With ωB97M-V/SMD//B3LYP-D4 with 12 explicit outer waters plus a DLPNO-CCSD(T) correction found without them, we obtain for the ionic dissociation of C₃H₆O₃ in liquid H2O yielding C₃H₅O₃⁻ + H⁺ (ligand, in any protonation state: L-lactate) (remark: the method's mean absolute error on like measurements is 1.0 log units) an acidity constant pK_a at 25 °C of 3.0.
Calculations on the aqueous equilibrium [AlF2(H2O)4]⁺ ⇌ [AlF2(OH)(H2O)3] + H⁺ with ωB97M-V/SMD//B3LYP-D4 with 12 explicit outer waters plus a DLPNO-CCSD(T) correction found without them (remark: the same calculation in ωB97M-V/SMD missed its lab check; the method's mean absolute error on like measurements is 1.9 log units) yield an acidity constant pK_a at 25 °C of 6.9.
With r²SCAN-D4/SMD//B3LYP-D4 with 12 explicit outer waters, we obtain for the reaction [Co(C₂H₈N₂)(H₂O)₄]²⁺ ⇌ [Co(C₂H₈N₂)(OH)(H₂O)₃]⁺ + H⁺ in aqueous solution (ligand, in any protonation state: ethylenediamine) (remark: the same calculation in ωB97M-V/SMD missed its lab check; the method's mean absolute error on like measurements is 2.6 log units) an acidity constant pK_a at 25 °C of 7.4.
Calculations on the aqueous deprotonation with ligand loss [Ag(NH₂OH)(H₂O)₂]⁺ → [Ag(NH₂OH)(OH)] + H₂O + H⁺ (ligand, in any protonation state: hydroxylamine) with r²SCAN-D4/SMD//B3LYP-D4 with 12 explicit outer waters (remark: the same calculation in ωB97M-V/SMD missed its lab check; the method's mean absolute error on like measurements is 2.6 log units) yield an acidity constant pK_a at 25 °C of 5.5.
With ωB97M-V/SMD//B3LYP-D4 with 12 explicit outer waters plus a DLPNO-CCSD(T) correction found without them, we obtain for the formation of [AsO₂(HO₂)₂(OH)]²⁻ and H⁺ from [AsO₂(HO₂)₂]⁻ and H₂O in water (ligand, in any protonation state: peroxide) (remark: the same calculation in ωB97M-V/SMD missed its lab check; the method's mean absolute error on like measurements is 1.9 log units; a structure keeps a stray imaginary mode) an acidity constant pK_a at 25 °C of 13.2.
Calculations on the aqueous equilibrium [Ce(C3H3O4)(H2O)7]²⁺ + H2O ⇌ [Ce(C3H2O4)(H2O)8]⁺ + H⁺ (ligand, in any protonation state: malonate) with PBE0-D3(BJ)/SMD//B3LYP-D4 with no outer waters and a literature proton hydration energy (remark: the same calculation in ωB97M-V/SMD missed its lab check; the method's mean absolute error on like measurements is 4.1 log units) yield an acidity constant pK_a at 25 °C of 4.6.
With PBE0-D3(BJ)/SMD//B3LYP-D4 with 12 explicit outer waters, we obtain for the aqueous equilibrium [MoOF5]⁻ + H2O ⇌ [MoOF5(OH)]²⁻ + H⁺ (remark: the same calculation in ωB97M-V/SMD missed its lab check; the method's mean absolute error on like measurements is 2.2 log units) an acidity constant pK_a at 25 °C of 9.4.
Calculations on [Sb(H₃SiO₄)(OH)₂(H₂O)] = [Sb(H₂SiO₄)(OH)₂(H₂O)]⁻ + H⁺ in aqueous solution (ligand, in any protonation state: silicate) with ωB97M-V/SMD//B3LYP-D4 with 12 explicit outer waters (remark: this method missed its lab check; the method's mean absolute error on like measurements is 1.6 log units) yield an acidity constant pK_a at 25 °C of 7.5 and a standard Gibbs energy of reaction (ΔrG°) at 25 °C of 42.9 kJ mol⁻¹.
With LC-ωPBE-D3(BJ)/SMD//B3LYP-D4 with no outer waters and a literature proton hydration energy, we obtain for the aqueous equilibrium [FeCl3(H2O)2]⁻ ⇌ [FeCl3(OH)]²⁻ + H2O + H⁺ (remark: the same calculation in ωB97M-V/SMD missed its lab check; the method's mean absolute error on like measurements is 4.1 log units) an acidity constant pK_a at 25 °C of 11.6.
Calculations on the aqueous equilibrium [VO(O2)(OH)2]⁻ ⇌ [VO2(O2)(OH)]²⁻ + H⁺ (ligand, in any protonation state: peroxide) with ωB97M-V/SMD//B3LYP-D4 with 12 explicit outer waters (remark: this method missed its lab check; the method's mean absolute error on like measurements is 1.6 log units) yield an acidity constant pK_a at 25 °C of 6.2 and a standard Gibbs energy of reaction (ΔrG°) at 25 °C of 35.2 kJ mol⁻¹.
With ωB97M-V/SMD//B3LYP-D4 with 12 explicit outer waters plus a DLPNO-CCSD(T) correction found without them, we obtain for the aqueous equilibrium [Ge(C4H4O6)(OH)3(H2O)]⁻ ⇌ [Ge(C4H3O6)(OH)3]²⁻ + H2O + H⁺ (ligand, in any protonation state: L-tartrate) (remark: the same calculation in ωB97M-V/SMD missed its lab check; the method's mean absolute error on like measurements is 1.9 log units) an acidity constant pK_a at 25 °C of 4.3.
With ωB97M-V/C-PCM//B3LYP-D4 with no outer waters and a literature proton hydration energy, we obtain for the ionization equilibrium [WO₃(OH)]⁻ ⇌ H⁺ + [WO₄]²⁻ in water (remark: the same calculation in ωB97M-V/SMD missed its lab check) an acidity constant pK_a at 25 °C of 11.6.
Calculations on the loss of H⁺ from [CaF(H₂O)₇]⁺ to give [CaF(OH)(H₂O)₆] in water with ωB97M-V/SMD//B3LYP-D4 with no outer waters and a literature proton hydration energy (remark: this method missed its lab check; the method's mean absolute error on like measurements is 4.1 log units) yield an acidity constant pK_a at 25 °C of 16.0 and a standard Gibbs energy of reaction (ΔrG°) at 25 °C of 91.5 kJ mol⁻¹.
With ωB97M-V/SMD//B3LYP-D4 with 12 explicit outer waters plus a DLPNO-CCSD(T) correction found without them, we obtain for the ionization equilibrium [Si(H₂SiO₄)(OH)₃]⁻ ⇌ H⁺ + [SiO(H₂SiO₄)(OH)₂]²⁻ in water (ligand, in any protonation state: silicate) (remark: the same calculation in ωB97M-V/SMD missed its lab check; the method's mean absolute error on like measurements is 1.9 log units) an acidity constant pK_a at 25 °C of 12.8.
With LC-ωPBE-D3(BJ)/SMD//B3LYP-D4 with no outer waters and a literature proton hydration energy, we obtain for the aqueous equilibrium [Ti(C2H4NO2)(OH)3(H2O)] ⇌ [TiO(C2H4NO2)(OH)2(H2O)]⁻ + H⁺ (ligand, in any protonation state: glycinate) (remark: the same calculation in ωB97M-V/SMD missed its lab check; the method's mean absolute error on like measurements is 4.1 log units) an acidity constant pK_a at 25 °C of 9.2.
With PBE0-D3(BJ)/SMD//B3LYP-D4 with no outer waters and a literature proton hydration energy, we obtain for the aqueous equilibrium [PtCl3(H2O)]⁻ ⇌ [PtCl3(OH)]²⁻ + H⁺ (remark: the same calculation in ωB97M-V/SMD missed its lab check; the method's mean absolute error on like measurements is 4.1 log units) an acidity constant pK_a at 25 °C of 10.8.
With ωB97M-V/C-PCM//B3LYP-D4 with no outer waters and a literature proton hydration energy, we obtain for [Zr(HPO₄)(OH)₂(H₂O)₃] = [Zr(HPO₄)(OH)₃(H₂O)₂]⁻ + H⁺ in aqueous solution (ligand, in any protonation state: phosphate) (remark: the same calculation in ωB97M-V/SMD missed its lab check) an acidity constant pK_a at 25 °C of -0.1.
With r²SCAN-D4/SMD//B3LYP-D4 with no outer waters and a literature proton hydration energy, we obtain for the reaction [Y(HO₂)(H₂O)₆]²⁺ ⇌ [Y(HO₂)(OH)(H₂O)₅]⁺ + H⁺ in aqueous solution (ligand, in any protonation state: peroxide) (remark: the same calculation in ωB97M-V/SMD missed its lab check; the method's mean absolute error on like measurements is 4.0 log units) an acidity constant pK_a at 25 °C of 9.6.
With ωB97M-V/SMD//B3LYP-D4 with 12 explicit outer waters, we obtain for the reaction [Sn(C₃H₄N₂)(H₂O)₃]²⁺ ⇌ [Sn(C₃H₄N₂)(OH)(H₂O)]⁺ + H₂O + H⁺ in aqueous solution (ligand, in any protonation state: imidazole) (remark: this method missed its lab check; the method's mean absolute error on like measurements is 1.6 log units) an acidity constant pK_a at 25 °C of 0.0 and a standard Gibbs energy of reaction (ΔrG°) at 25 °C of -0.1 kJ mol⁻¹.
With ωB97M-V/SMD//B3LYP-D4 with 12 explicit outer waters plus a DLPNO-CCSD(T) correction found without them, we obtain for the aqueous equilibrium [Ti(H2O)7]⁴⁺ ⇌ [Ti(OH)(H2O)5]³⁺ + H2O + H⁺ (remark: the same calculation in ωB97M-V/SMD missed its lab check; the method's mean absolute error on like measurements is 1.9 log units) an acidity constant pK_a at 25 °C of -19.5.
Calculations on [Ti(C₆H₄O₂)(OH)₂(H₂O)₂] = [Ti(C₆H₄O₂)(OH)₃(H₂O)]⁻ + H⁺ in aqueous solution (ligand, in any protonation state: catecholate) with PBE0-D3(BJ)/SMD//B3LYP-D4 with 12 explicit outer waters (remark: the same calculation in ωB97M-V/SMD missed its lab check; the method's mean absolute error on like measurements is 2.2 log units) yield an acidity constant pK_a at 25 °C of 1.5.
Calculations on the aqueous equilibrium [W(OH)3(H2O)3]⁺ ⇌ [W(OH)4(H2O)2] + H⁺ with ωB97M-V/SMD//B3LYP-D4 with 12 explicit outer waters (remark: this method missed its lab check; the method's mean absolute error on like measurements is 1.6 log units) yield an acidity constant pK_a at 25 °C of 4.2 and a standard Gibbs energy of reaction (ΔrG°) at 25 °C of 24.2 kJ mol⁻¹.
With ωB97M-V/SMD//B3LYP-D4 with 12 explicit outer waters, we obtain for [Nb(C₆H₆O₇)(OH)₃] = [Nb(C₆H₅O₇)(OH)₃]⁻ + H⁺ in aqueous solution (ligand, in any protonation state: citrate) (remark: this method missed its lab check; the method's mean absolute error on like measurements is 1.6 log units) an acidity constant pK_a at 25 °C of -0.5 and a standard Gibbs energy of reaction (ΔrG°) at 25 °C of -3.0 kJ mol⁻¹.
Calculations on the reaction [Zn(C₂H₈N₂)(H₂O)₄]²⁺ ⇌ [Zn(C₂H₈N₂)(OH)(H₂O)₂]⁺ + H₂O + H⁺ in aqueous solution (ligand, in any protonation state: ethylenediamine) with PBE0-D3(BJ)/SMD//B3LYP-D4 with no outer waters and a literature proton hydration energy (remark: the same calculation in ωB97M-V/SMD missed its lab check; the method's mean absolute error on like measurements is 4.1 log units) yield an acidity constant pK_a at 25 °C of 8.9.
Calculations on the reaction [Cr(HO₂)(H₂O)₅]²⁺ ⇌ [Cr(HO₂)(OH)(H₂O)₄]⁺ + H⁺ in aqueous solution (ligand, in any protonation state: peroxide) with r²SCAN-D4/SMD//B3LYP-D4 with no outer waters and a literature proton hydration energy (remark: the same calculation in ωB97M-V/SMD missed its lab check; the method's mean absolute error on like measurements is 4.0 log units) yield an acidity constant pK_a at 25 °C of 0.4.
With ωB97M-V/SMD//B3LYP-D4 with no outer waters and a literature proton hydration energy, we obtain for [Ta(HPO₄)(OH)₃(H₂O)₂] = [Ta(HPO₄)(OH)₄(H₂O)]⁻ + H⁺ in aqueous solution (ligand, in any protonation state: phosphate) (remark: this method missed its lab check; the method's mean absolute error on like measurements is 4.1 log units) an acidity constant pK_a at 25 °C of -0.3 and a standard Gibbs energy of reaction (ΔrG°) at 25 °C of -1.8 kJ mol⁻¹.
With PBE0-D3(BJ)/SMD//B3LYP-D4 with 12 explicit outer waters, we obtain for the loss of H⁺ from [Mo(OH)₂(H₂O)₄]⁺ to give [Mo(OH)₃(H₂O)₃] in water (remark: the same calculation in ωB97M-V/SMD missed its lab check; the method's mean absolute error on like measurements is 2.2 log units) an acidity constant pK_a at 25 °C of 8.1.
Calculations on the reaction [Mn(C₂H₃N₃)(H₂O)₅]²⁺ ⇌ [Mn(C₂H₂N₃)(H₂O)₅]⁺ + H⁺ in aqueous solution (ligand, in any protonation state: 1,2,4-triazole) with PBE0-D3(BJ)/SMD//B3LYP-D4 with no outer waters and a literature proton hydration energy (remark: the same calculation in ωB97M-V/SMD missed its lab check; the method's mean absolute error on like measurements is 4.1 log units) yield an acidity constant pK_a at 25 °C of 7.6.
With ωB97M-V/C-PCM//B3LYP-D4 with no outer waters and a literature proton hydration energy, we obtain for [Mo(OH)₄(H₂O)₂] = [Mo(OH)₅(H₂O)]⁻ + H⁺ in aqueous solution (remark: the same calculation in ωB97M-V/SMD missed its lab check) an acidity constant pK_a at 25 °C of 8.6.
Calculations on the aqueous equilibrium [Fe(OH)2(H2O)3] ⇌ [Fe(OH)3(H2O)]⁻ + H2O + H⁺ with r²SCAN-D4/SMD//B3LYP-D4 with no outer waters and a literature proton hydration energy (remark: the same calculation in ωB97M-V/SMD missed its lab check; the method's mean absolute error on like measurements is 4.0 log units) yield an acidity constant pK_a at 25 °C of 13.9.
Calculations on the aqueous equilibrium [Hf(OH)2(H2O)6]²⁺ ⇌ [Hf(OH)3(H2O)4]⁺ + H2O + H⁺ with LC-ωPBE-D3(BJ)/SMD//B3LYP-D4 with no outer waters and a literature proton hydration energy (remark: the same calculation in ωB97M-V/SMD missed its lab check; the method's mean absolute error on like measurements is 4.1 log units) yield an acidity constant pK_a at 25 °C of 0.1.
With ωB97M-V/SMD//B3LYP-D4 with 12 explicit outer waters, we obtain for the loss of H⁺ and H₂O from the neutral complex [Si(C₃H₂O₄)(C₃H₃O₄)(OH)(H₂O)₂] to form [Si(C₃H₂O₄)₂(OH)(H₂O)]⁻ in water (ligand, in any protonation state: malonate) (remark: this method missed its lab check; the method's mean absolute error on like measurements is 1.6 log units) an acidity constant pK_a at 25 °C of -4.7 and a standard Gibbs energy of reaction (ΔrG°) at 25 °C of -26.8 kJ mol⁻¹.